Computed values

DFT (PBEsol) gives O substituting for C (next to 2 Hf and 4 Ti) in Ti3Hf2C2N3 [C2] (1 in 10) a near-Fermi-level density of states (DOS, window half-width ≈ 0.4 eV) of 0.349 states/eV per atom.
DFT (PBEsol) gives a neutral Rh vacancy in Fe7Rh [Im-3m] (32-atom cell) a near-Fermi-level density of states (DOS, window half-width ≈ 0.4 eV) of 0.967 states/eV per atom, a spin polarization around the Fermi energy of 14.56 %, a net spin magnetization integrated over the cell of 69.31 μ_B and a largest single-site spin moment (m<sub>max</sub>) of 2.571 μ_B.
DFT (PBEsol) gives Sn substituting for Sb (site 2 of 3) in Ga4PSb3 [R3m] (1 in 12) a near-Fermi-level density of states (DOS, window half-width ≈ 0.4 eV) of 0.132 states/eV per atom.
r2SCAN+rVV10 gives Cu substituting for Co in CsCl-type cobalt monosilicide (on 1 of 16 sublattice sites) a near-Fermi-level density of states (DOS, window half-width ≈ 0.4 eV) of 0.466 states/eV per atom, a spin polarization around the Fermi energy of -58.25 %, a net spin magnetization integrated over the cell of 12.85 μ_B and a largest single-site spin moment (m<sub>max</sub>) of 0.984 μ_B.
HSEsol predicts that Ag substituting for Pt in tetragonal Ti<sub>2</sub>Pt [I4/mmm, No. 139] (on 1 of 9 sublattice sites) has a near-Fermi-level density of states (DOS, window half-width ≈ 0.4 eV) of 0.435 states/eV per atom.
optB88-vdW gives Nb substituting for Pt in PtTe [R-3m] (1 in 14) a near-Fermi-level density of states (DOS, window half-width ≈ 0.4 eV) of 0.478 states/eV per atom.
DFT (r2SCAN) predicts that a neutral missing Si atom (site 2 of 5) in orthorhombic Si<sub>5</sub>C<sub>7</sub> [Pmm2, No. 25] (48 atoms/cell) has a near-Fermi-level density of states (DOS, window half-width ≈ 0.4 eV) of 0.013 states/eV per atom.
DFT (r2SCAN) predicts that Mg substituting for Ag in AgCu2AuSn2 [C2/c] (1 in 6) has a near-Fermi-level density of states (DOS, window half-width ≈ 0.4 eV) of 0.324 states/eV per atom.
DFT-LDA predicts that trigonal dipalladium silicide [P31m, No. 157] has a near-Fermi-level density of states (DOS, window half-width ≈ 0.4 eV) of 0.229 states/eV per atom.
DFT (r2SCAN) gives a neutral missing Ru atom (next to 6 Ru and 8 Ta) in orthorhombic Ta<sub>3</sub>Ru<sub>4</sub>Cu [Pmmm, No. 47] (32 atoms/cell) a near-Fermi-level density of states (DOS, window half-width ≈ 0.4 eV) of 0.380 states/eV per atom.
GFN1-xTB (tight binding) predicts that S substituting for Se (site 2 of 4) in hexagonal NbMo<sub>3</sub>Se<sub>8</sub> [P-6m2, No. 187] (on 1 of 24 sublattice sites) (remark: doubtful: it relaxed to a cell whose proportions differ from the given one's by over 8%) has a near-Fermi-level density of states (DOS, window half-width ≈ 0.4 eV) of 0.283 states/eV per atom.
r2SCAN-L predicts that a neutral missing Y atom in tetragonal Y<sub>2</sub>PdCu<sub>3</sub>Ga<sub>4</sub> [P-4m2, No. 115] (30 atoms/cell) has a near-Fermi-level density of states (DOS, window half-width ≈ 0.4 eV) of 0.479 states/eV per atom.
vdW-DF-cx gives Na substituting for Ti in tetragonal Ti<sub>2</sub>Ag [I4/mmm, No. 139] (on 1 of 18 sublattice sites) a near-Fermi-level density of states (DOS, window half-width ≈ 0.4 eV) of 0.802 states/eV per atom.
hybrid DFT (HSE06) gives a neutral Sr vacancy (site 2 of 3) in Sr3CaAg4 [P4/mmm] (32-atom cell) a near-Fermi-level density of states (DOS, window half-width ≈ 0.4 eV) of 0.557 states/eV per atom.
DFT (r2SCAN) gives cubic Sc<sub>6</sub>Sn<sub>2</sub>O [Fm-3m, No. 225] a near-Fermi-level density of states (DOS, window half-width ≈ 0.4 eV) of 1.127 states/eV per atom.
r2SCAN+SOC gives a neutral Sc vacancy in ScPt4Al3 [R-3m] (32-atom cell) a near-Fermi-level density of states (DOS, window half-width ≈ 0.4 eV) of 0.335 states/eV per atom.